Simulation summary

C$_{18}$H$_{16}$O$_4$ [P$\bar{1}$, triclinic] was studied in r²SCAN+rVV10, where its average QTAIM atomic volume of C equals 9.4 Å3, its average QTAIM atomic volume of H equals 6.5 Å3 and its average QTAIM atomic volume of O equals 15.9 Å3.

Ba4GdTc3O12 [C2/m] was studied in DFT (r2SCAN), where its average QTAIM atomic volume of Ba equals 23.3 Å3, its average QTAIM atomic volume of Gd equals 13.8 Å3, its average QTAIM atomic volume of Tc equals 9.9 Å3 and its average QTAIM atomic volume of O equals 13.5 Å3.